bare W(110), reaction [C7H5O]* + Hf(NMe2)4 → NMe2* + [C7H5O]Hf(NMe2)3* (Hf(NMe2)4 = tetrakis(dimethylamido)hafnium) at a full inhibitor layer of benzaldehyde (bound by benzaldehyde → C7H5O* + ½ H2; 2.0 per nm²), 1.48 nm² cell by r2SCAN+rVV10 (remark: an unconfirmed saddle) → reacting Hf–O bond distance at the saddle point 2.26 Å, reacting Hf–N bond distance at the saddle point 2.29 Å, reacting N–W bond distance at the saddle point 2.95 Å
amorphous HfO2 with 6.7 OH per 100 Å² of surface, reaction [C2H3O2]* + Hf(NEtMe)4 → NEtMe* + [C2H3O2]Hf(NEtMe)3* (Hf(NEtMe)4 = tetrakis(ethylmethylamido)hafnium) at a full inhibitor layer of acetic acid (bound by AcOH + OH* → C2H3O2* + H2O; 6.7 per nm²), less one molecule per cell,, 1.19 nm² cell by r2SCAN+rVV10 (remark: an unconfirmed saddle; one patch of a glass that a learned potential made) → shorter reacting Hf-O distance at the transition state 2.10 Å, TS Hf···O distance, longer reacting contact 3.51 Å, shorter reacting N-Hf distance at the transition state 2.34 Å, TS N···Hf distance, longer reacting contact 3.06 Å
amorphous Si3N4 with surface densities of 4.3 NH2 and 4.3 NH per nm², reaction [C5HF6O2]* + Hf(NMe2)4 → NMe2* + [C5HF6O2]Hf(NMe2)3 (Hf(NMe2)4 = tetrakis(dimethylamido)hafnium) at a full inhibitor layer of hexafluoroacetylacetone (enol) (bound by Hhfac + NH2* → C5HO2F6* + NH3; 1.7 per nm²), 1.16 nm² cell by r2SCAN+rVV10 (remark: one patch of a glass that a learned potential made; the slab has a lower form) → reacting Hf–O bond distance at the saddle point 3.89 Å, reacting N–Si bond distance at the saddle point 2.47 Å, reacting Hf–N bond distance at the saddle point 2.22 Å, reacting O–Si bond distance at the saddle point 1.78 Å
bare Ru(0001), reaction [C5H9O2]* + Hf(NMe2)4 → NMe2* + [C5H9O2]Hf(NMe2)3* (Hf(NMe2)4 = tetrakis(dimethylamido)hafnium) at a full inhibitor layer of pivalic acid (bound by tBuCOOH → C5H9O2* + ½ H2; 3.8 per nm²), 1.57 nm² cell by r2SCAN+rVV10 → reacting Hf–O bond distance at the saddle point 2.08 Å, reacting Hf–N bond distance at the saddle point 3.07 Å, reacting N–Ru bond distance at the saddle point 3.14 Å